| Crystal | Space group | Functional | Result |
|---|---|---|---|
| potassium sodium chloride KNa2Cl3 | P-3m1, #164 | r2SCAN + SOC | valence-band spin splitting 0.00 meV; valence-band spin-splitting coefficient α 0.00 eV Å; spin-splitting energy ΔE (CB) 0.00 meV; spin-splitting strength α in the conduction band 0.00 eV Å |
| TlAgSeO4 | I-4, #82 | r2SCAN + SOC | valence-band spin splitting 56 meV; spin-splitting energy ΔE (CB) 69 meV |
| K2CdGeSe4 | I-42m, #121 | r2SCAN + SOC | valence-band spin splitting 0.00 meV; spin-splitting energy ΔE (CB) 0.00 meV |
| BaCaTaN3 | Cmcm | r2SCAN + SOC | valence-band spin splitting 0.00 meV; valence-band spin-splitting coefficient α 0.00 eV Å; spin-splitting energy ΔE (CB) 0.00 meV; spin-splitting strength α in the conduction band 0.00 eV Å |
| tripotassium hexafluorogallate (K3GaF6) | R-3, #148 | r2SCAN + SOC | valence-band spin splitting 0.00 meV; valence-band spin-splitting coefficient α 0.00 eV Å; spin-splitting energy ΔE (CB) 0.00 meV; spin-splitting strength α in the conduction band 0.00 eV Å |
| C16H19ClO2S | P-1, #2 | r2SCAN + SOC | valence-band spin splitting 0.00 meV; valence-band spin-splitting coefficient α 0.00 eV Å; spin-splitting energy ΔE (CB) 0.00 meV; spin-splitting strength α in the conduction band 0.00 eV Å |
| platinum gold fluoride PtAu2F6 | P21/c, #14 | r2SCAN + SOC | valence-band spin splitting 0.00 meV; valence-band spin-splitting coefficient α 0.00 eV Å; spin-splitting energy ΔE (CB) 0.00 meV; spin-splitting strength α in the conduction band 0.00 eV Å |
| Rb2UO2I4 | C2/m | r2SCAN + SOC | valence-band spin splitting 0.00 meV; valence-band spin-splitting coefficient α 0.00 eV Å; spin-splitting energy ΔE (CB) 0.00 meV; spin-splitting strength α in the conduction band 0.00 eV Å |
| rubidium sodium lead oxide Rb3NaPbO4 | P21/c, #14 | r2SCAN + SOC | valence-band spin splitting 0.00 meV; valence-band spin-splitting coefficient α 0.00 eV Å; spin-splitting energy ΔE (CB) 0.00 meV; spin-splitting strength α in the conduction band 0.00 eV Å |
| calcium hafnium selenide Ca2HfSe4 | Pbam, #55 | r2SCAN + SOC | valence-band spin splitting 0.00 meV; valence-band spin-splitting coefficient α 0.00 eV Å; spin-splitting energy ΔE (CB) 0.00 meV; spin-splitting strength α in the conduction band 0.00 eV Å |
| calcium silver titanium sulfide CaAg2TiS4 | I-42m, #121 | r2SCAN + SOC | valence-band spin splitting 15 meV; valence-band spin-splitting coefficient α 0.26 eV Å; spin-splitting energy ΔE (CB) 0.00 meV |
| barium gallium niobium oxide Ba4GaNbO8 | P21/c, #14 | r2SCAN + SOC | valence-band spin splitting 0.00 meV; valence-band spin-splitting coefficient α 0.00 eV Å; spin-splitting energy ΔE (CB) 0.00 meV; spin-splitting strength α in the conduction band 0.00 eV Å |
| AgTeO3 | P21/c, #14 | r2SCAN + SOC | valence-band spin splitting 0.00 meV; valence-band spin-splitting coefficient α 0.00 eV Å; spin-splitting energy ΔE (CB) 0.00 meV; spin-splitting strength α in the conduction band 0.00 eV Å |
| C16H15NO2 | P-1, #2 | r2SCAN + SOC | valence-band spin splitting 0.00 meV; valence-band spin-splitting coefficient α 0.00 eV Å; spin-splitting energy ΔE (CB) 0.00 meV; spin-splitting strength α in the conduction band 0.00 eV Å |
| C5H8S2 | P21/c, #14 | r2SCAN + SOC | valence-band spin splitting 0.00 meV; valence-band spin-splitting coefficient α 0.00 eV Å; spin-splitting energy ΔE (CB) 0.00 meV; spin-splitting strength α in the conduction band 0.00 eV Å |
| ordered Na0.5Li0.5Br | I-42d, #122 | r2SCAN + SOC | valence-band spin splitting 0.00 meV; spin-splitting energy ΔE (CB) 0.00 meV |
| C13H14F3NO3 | P21 | r2SCAN + SOC | valence-band spin splitting 0.00 meV; spin-splitting energy ΔE (CB) 0.00 meV |
| TlCaBiCl6 | P-31c | r2SCAN + SOC | valence-band spin splitting 0.00 meV; valence-band spin-splitting coefficient α 0.00 eV Å; spin-splitting energy ΔE (CB) 0.00 meV; spin-splitting strength α in the conduction band 0.00 eV Å |
| C3H11NO7P2Zn | P-1, #2 | r2SCAN + SOC | valence-band spin splitting 0.00 meV; valence-band spin-splitting coefficient α 0.00 eV Å; spin-splitting energy ΔE (CB) 0.00 meV; spin-splitting strength α in the conduction band 0.00 eV Å |
| TlBa2Nb3O10 | P4/mmm | r2SCAN + SOC | valence-band spin splitting 0.00 meV; valence-band spin-splitting coefficient α 0.00 eV Å; spin-splitting energy ΔE (CB) 0.00 meV; spin-splitting strength α in the conduction band 0.00 eV Å |
| C5H11N2O5P | P-1, #2 | r2SCAN + SOC | valence-band spin splitting 0.00 meV; valence-band spin-splitting coefficient α 0.00 eV Å; spin-splitting energy ΔE (CB) 0.00 meV; spin-splitting strength α in the conduction band 0.00 eV Å |
| yttrium silver fluoride Y2AgF7 | R-3m, #166 | r2SCAN + SOC | valence-band spin splitting 0.00 meV; valence-band spin-splitting coefficient α 0.00 eV Å; spin-splitting energy ΔE (CB) 0.00 meV; spin-splitting strength α in the conduction band 0.00 eV Å |
| rubidium potassium thallium bromide Rb4KTl3Br8 | R-3m, #166 | r2SCAN + SOC | valence-band spin splitting 0.00 meV; valence-band spin-splitting coefficient α 0.00 eV Å; spin-splitting energy ΔE (CB) 0.00 meV; spin-splitting strength α in the conduction band 0.00 eV Å |
| CsAgYCl5 | C2/c | r2SCAN + SOC | valence-band spin splitting 0.00 meV; valence-band spin-splitting coefficient α 0.00 eV Å; spin-splitting energy ΔE (CB) 0.00 meV; spin-splitting strength α in the conduction band 0.00 eV Å |
| LiTa3Ir4Sb4 | I-42m | r2SCAN + SOC | valence-band spin splitting 12 meV; valence-band spin-splitting coefficient α 0.41 eV Å; spin-splitting energy ΔE (CB) 5 meV; spin-splitting strength α in the conduction band 0.15 eV Å |
| thallium beryllium fluoride TlBe2F5 | C2/c, #15 | r2SCAN + SOC | valence-band spin splitting 0.00 meV; valence-band spin-splitting coefficient α 0.00 eV Å; spin-splitting energy ΔE (CB) 0.00 meV; spin-splitting strength α in the conduction band 0.00 eV Å |
| Y3BiO6 | R-3 | r2SCAN + SOC | valence-band spin splitting 0.00 meV; valence-band spin-splitting coefficient α 0.00 eV Å; spin-splitting energy ΔE (CB) 0.00 meV; spin-splitting strength α in the conduction band 0.00 eV Å |
| Rb2PtBr2Cl4 | I4/mmm, #139 | r2SCAN + SOC | valence-band spin splitting 0.00 meV; valence-band spin-splitting coefficient α 0.00 eV Å; spin-splitting energy ΔE (CB) 0.00 meV; spin-splitting strength α in the conduction band 0.00 eV Å |
| K3B6O10Br | R3m | r2SCAN + SOC | valence-band spin splitting 20 meV; valence-band spin-splitting coefficient α 0.12 eV Å; spin-splitting energy ΔE (CB) 0.00 meV |
| Sr4GeTeI2 | P2/m, #10 | r2SCAN + SOC | valence-band spin splitting 0.00 meV; valence-band spin-splitting coefficient α 0.00 eV Å; spin-splitting energy ΔE (CB) 0.00 meV; spin-splitting strength α in the conduction band 0.00 eV Å |
| aramayoite (Ag3BiSb2S6) | - | r2SCAN + SOC | valence-band spin splitting 0.00 meV; valence-band spin-splitting coefficient α 0.00 eV Å; spin-splitting energy ΔE (CB) 0.00 meV; spin-splitting strength α in the conduction band 0.00 eV Å |
| zirconium tin selenide ZrSnSe4 | Cmc21, #36 | r2SCAN + SOC | valence-band spin splitting 18 meV; valence-band spin-splitting coefficient α 0.21 eV Å; spin-splitting energy ΔE (CB) 0.00 meV |